DFT results

bare C54-TiSi2(001), S atom (bonded to H and C, and to Ti of the surface) of intact adsorbed BuSH, coverage 0.64 per nm² | r2SCAN+rVV10 (remark: the thin slab distorts; the surface is metastable, as it has a lower form) | bond length S-H 1.35 Å | bond length S-C 1.84 Å | bond length S-Ti (to the surface) 2.57 Å | height above the adsorbate-free surface's top heavy atom 2.6 Å
bare (0001)-oriented cobalt surface, S atom (bonded to H and C, and to 2 Co of the surface) of intact adsorbed MeSH, surface concentration Γ = 1.19 nm⁻² | r2SCAN+rVV10 (remark: at best metastable, as a reacted form is lower) | bond length S-H 1.36 Å | bond length S-C 1.82 Å | bond length S-Co (to the surface) 2.20 Å | height above the adsorbate-free surface's top heavy atom 1.9 Å